DFT results

Task: estimate the r2SCAN+rVV10 result for AgIn5Se8(001) with a BaZrN2(001) overlayer.
Answer: ideal work of separation (W_sep) 0.730 J/m2, shortest film–substrate distance 2.12 Å and interface dipole Δ -2.21 eV

Task: estimate the r2SCAN+rVV10 with HSE06 band edges result for Cu(111) on CdF2(110) (fluorite structure).
Answer: Schottky barrier height for electrons 0.970 eV

Task: estimate the r2SCAN+rVV10 result for Rb2PtS2(011) with a LuTaO4(11-1) overlayer.
Answer: ideal work of separation (W_sep) 0.590 J/m2, shortest film–substrate distance 2.81 Å and interface dipole Δ 1.59 eV

Q: What does r2SCAN+rVV10 with HSE06 band edges give for BiNbO4(010) covered by HfO2(011) (Pbca)?
A: The VBM of HfO2 relative to BiNbO4 is -0.502 eV and the CBM of HfO2 relative to BiNbO4 is 1.37 eV.

Task: estimate the r2SCAN+rVV10 result for Pnma TiSi(210) on I4/mcm Ta2Si(101).
Answer: ideal work of separation (W_sep) 3.59 J/m2, shortest film–substrate distance 2.39 Å and contact potential difference 0.413 eV

Q: What does r2SCAN+rVV10 give for ZnTiO3(0001) with a BaCO3(100) overlayer?
A: The ideal work of separation (W_sep) is 0.873 J/m2, the shortest film–substrate distance is 2.13 Å and the interface dipole Δ is -0.0313 eV.

Task: estimate the r2SCAN+rVV10 result for Fm-3m LaS(100) on Cm AlGa3N4(010) [wurtzite (11-20)].
Answer: shortest film–substrate distance 2.46 Å and interface dipole Δ -1.88 eV

Task: estimate the r2SCAN+rVV10 result for Pm-3m HfIr3(110) on Pm-3m RbAu(110).
Answer: shortest film–substrate distance 2.65 Å and interface dipole Δ 2.28 eV

Q: What does r2SCAN+rVV10 with HSE06 band edges give for ZnGa2Se4(100) covered by GaAs(100)?
A: The VBM of GaAs relative to ZnGa2Se4 is 0.753 eV and the CBM of GaAs relative to ZnGa2Se4 is -0.369 eV.

Task: estimate the r2SCAN+rVV10 with HSE06 band edges result for a Mo(110) contact to single-layer α-In2Se3 (tetrahedral In down) (remark: the sheet didn't stay whole; this method failed a lab check: a barrier's change between two contacts, against spectra).
Answer: Schottky barrier height for electrons 0.662 eV and Schottky barrier height for holes 0.876 eV

Task: estimate the r2SCAN+rVV10 with HSE06 band edges result for cubic PbTiO3(110) covered by MoO3(100).
Answer: VBM of MoO3 relative to PbTiO3 -2.84 eV and CBM of MoO3 relative to PbTiO3 -2.35 eV

Q: What does r2SCAN+rVV10 give for CaS(100) with a BaO(100) overlayer?
A: The ideal work of separation (W_sep) is 0.988 J/m2, the shortest film–substrate distance is 2.62 Å and the interface dipole Δ is -2.21 eV.